Calculated properties

gas-phase reaction InBr3 + H2O → InBr2(OH) + HBr by PBE0-D3(BJ) (remark: not checked against measurements) → ΔrH(298 K) 103.8 kJ mol⁻¹, reaction entropy at 298 K and 1 bar 14 J/(mol K)
gas-phase dissociative electron attachment e⁻ + SnMe(OH)3 → SnMe(OH)2⁻ + OH by PBE0-D3(BJ)//ωB97X-D3(BJ) (remark: not checked against measurements) → thermochemical threshold at 0 K 1.61 eV
[Fe(C4H5NO4)(H2O)3]⁺ cation in water, octahedral, sextet, ligand bound by 1 amine N and 2 carboxyl O; ligand, in any protonation state: L-aspartate by B3LYP-D4/C-PCM with no outer waters → shortest Fe–O(carboxyl) bond length 1.928 Å, max r(Fe–O) for bound carboxyl O 1.980 Å, Fe–N_amine bond distance 2.135 Å, shortest Fe–Ow bond distance 2.091 Å, longest Fe–OH2 bond length 2.104 Å
reaction Ru(Cp)* + H* → Ru* + CpH* on Ru(10-15) by rev-vdW-DF2 (remark: this method missed its lab check; the saddle is only one stage's, and another may be higher; the barrier may be far too high, as the path may not begin at the reactant's lowest pose; DFT didn't follow the whole path) → energy barrier measured from the isolated adsorbed reactants 1.62 eV